{"formula": "Mo2Mg3O7", "sg": "Cc, no. 9", "xc": "r²SCAN+U with independent particles and r²SCAN+U's gap, at long wavelengths", "zero-frequency birefringence at the independent-particle level": 0.383, "static refractive index in the independent-particle approximation": 2.43}
{"formula": "2H-WTe2", "sg": "P63/mmc", "xc": "r²SCAN with independent particles and HSE06's gap, at long wavelengths", "zero-frequency birefringence at the independent-particle level": 0.683, "static refractive index in the independent-particle approximation": 3.81}
{"formula": "ordered MgTe0.75Se0.25", "sg": "P-4m2, no. 115", "xc": "r²SCAN with independent particles and G0W0's gap, at long wavelengths", "zero-frequency birefringence at the independent-particle level": 0.009, "static refractive index in the independent-particle approximation": 2.12}
{"formula": "antimony telluroiodide", "sg": "C2/m, no. 12", "xc": "r²SCAN with independent particles and HSE06's gap, at long wavelengths", "zero-frequency birefringence at the independent-particle level": 0.528, "static refractive index in the independent-particle approximation": 3.48}